Calculated properties

(10-10)-oriented ZrMgSb<sub>2</sub> surface (P-3m1), 14.1-Å-thick slab
functional: r²SCAN+SOC
density of states within about 0.2 eV of the Fermi level: 0.308 states/eV per atom

Ga<sub>5</sub>InSe<sub>5</sub>S (Cm)
functional: LDA
hole mass (harmonic mean over directions): 0.239 m_e

TiNb2As (I-4), (110) surface, 14.4 Å film
functional: r2SCAN
density of states within about 0.2 eV of the Fermi level: 0.796 states/eV per atom

Al<sub>9</sub>CoRuMo (R3), Fe substitutional on Co, 1-in-4 replacement
functional: r2SCAN
density of states within about 0.4 eV of the Fermi level: 0.259 states/eV per atom
spin polarisation near the Fermi level: -25.74 %
net spin moment of the cell: 6.663 μB
largest spin moment on one atom: 2.551 μB

ScPt2Zn3 (P6/mmm), neutral Zn vacancy, 36-atom cell
functional: r²SCAN+SOC
density of states within about 0.4 eV of the Fermi level: 0.427 states/eV per atom

Zn<sub>3</sub>Sr<sub>2</sub>O<sub>5</sub>, (010)-oriented slab, around 8 Å in thickness, indices relative to the ordered structure's axes, outermost Zn exchanged for Hg
functional: PBEsol
mean distance to the nearest neighbour: 2.097 Å
height between the outermost atoms: 7.225 Å
distance from a replaced site to the nearest atom of the rest of the film: 2.121 Å

(100)-oriented TlK<sub>2</sub>PO<sub>4</sub> surface (Imm2), 11.3-Å-thick slab
functional: r²SCAN+D4
electron affinity: 1.0 eV

PbGeI4 (C2/m), sheet, 4 layers
functional: HISS+SOC
ionization potential: 6.6 eV

(110)-oriented ordered Mg<sub>2.5</sub>Zn<sub>0.5</sub>Ga<sub>2</sub> surface (P4/mmm), 9.3-Å-thick slab
functional: rMS-RPBEl
remark: doubtful: it includes the strain energy of another functional's geometry
surface energy: 0.6 J/m²

(100)-oriented NiTiSrAs<sub>2</sub> surface (I-4m2), 7.9-Å-thick slab
functional: PBEsol
surface energy: 1.2 J/m²

scheelite VLuO<sub>4</sub>, Ti substitutional on Lu, 1-in-4 replacement
functional: r²SCAN+D3(BJ)
substitution energy: 3.2 eV

(001)-oriented CdPb<sub>4</sub>S<sub>5</sub> surface (I4/m), 5.9-Å-thick slab
functional: PET-OMat-S (machine-learned potential)
surface energy: 0.1 J/m²

Ba4AsBr5 (Immm), (100) surface, 4.9 Å film
functional: vdW-DF3-opt1
ionization potential: 3.9 eV

(100)-oriented GaNa<sub>3</sub>I<sub>4</sub> surface (I4/mmm), 9.6-Å-thick slab
functional: HSE12
calculated band gap: 3.4 eV

Pd4Ni4Sn3Ge (Cm)
functional: HSE06
remark: doubtful: it relaxed to a cell whose proportions differ from the given one's by over 8%
calculated band gap: 0.0 eV

V<sub>8</sub>Ta<sub>3</sub>Hf (P3m1), Bi substitutional on Ta (next to 4 Ta and 12 V), 11.1% Bi doping
functional: PBEsol
density of states within about 0.4 eV of the Fermi level: 1.150 states/eV per atom

WTiN (I4<sub>1</sub>md), P substitutional on N, 1-in-10 replacement
functional: PBEsol
density of states within about 0.4 eV of the Fermi level: 0.591 states/eV per atom

NiHf<sub>2</sub>GeSi (C2/m)
functional: PET-OMat-S (machine-learned potential)
bulk modulus: 154 GPa

AuCrF<sub>6</sub> (R-3), neutral native F interstitial, 32-atom host supercell, chemical potentials taken from the elemental phases
functional: r²SCAN+rVV10
remark: doubtful: the cell isn't fully relaxed
defect formation energy: 0.1 eV

stannite-type SnHgCu<sub>2</sub>Te<sub>4</sub>, Co substitutional on Hg, 1-in-4 replacement
functional: r²SCAN+rVV10
remark: doubtful: the moment doesn't fit the electron count, so bands are partly filled on this k-mesh
net spin moment of the cell: 2.74 μB
largest spin moment on one atom: 2.253 μB

(010)-oriented ordered Rb<sub>0.5</sub>Na<sub>2.5</sub>As surface (Immm), 8.9-Å-thick slab
functional: HSE06
mean distance to the nearest neighbour: 2.987 Å
distance between the film's outermost nuclei: 7.428 Å
shortest distance between two atoms: 2.837 Å

IrTi<sub>3</sub>O (Cmcm)
functional: HSE06
remark: doubtful: it includes the strain energy of another functional's geometry
energy of formation: -1.6 eV per atom

Al<sub>3</sub>In<sub>3</sub>P<sub>5</sub>As (P1), neutral antisite As on the In sublattice (site 1 of 3), 24-atom host supercell, chemical potentials taken from the elemental phases
functional: r2SCAN
defect formation energy: 2.3 eV

zinc-blende CdSe (F-43m), In substituting for Cd, 1 in 16
functional: HSE06
calculated widest gap near the Fermi level: 1.118 eV
largest spin moment on one atom: 0.065 μB
measured: undoped CdSe (sphalerite, F-43m): band gap 1.7 eV (300 K, direct)